{"formula": "SiHCl3 on the Si-terminated tetragonal MoSi2(112) surface at an initial F coverage of 16.9 atoms/nm²", "case": "surface cell area 1.24 nm²", "xc": "rev-vdW-DF2", "remark": "the surface itself rearranges; may include a further rebuilding of the surface", "maximum Cl-Si bond length within the adsorbate [Å]": 2.05, "Si-H bond length of the adsorbed species [Å]": 1.48}
{"formula": "Si2Cl6 adsorbed on the (10-12) facet of TaSi2 with Si as the terminating layer", "xc": "rev-vdW-DF2", "maximum Cl-Si bond length within the adsorbate [Å]": 2.06, "Si-Si bond length of the adsorbed species [Å]": 2.37}
{"formula": "SiCl4* on Ir(111)", "xc": "rev-vdW-DF2", "maximum Cl-Si bond length within the adsorbate [Å]": 2.04}
{"formula": "SiCl3I adsorbed on the (111) facet of NiSi2 with Si as the terminating layer", "xc": "rev-vdW-DF2", "maximum Cl-Si bond length within the adsorbate [Å]": 2.05, "Si-I bond length of the adsorbed species [Å]": 2.44}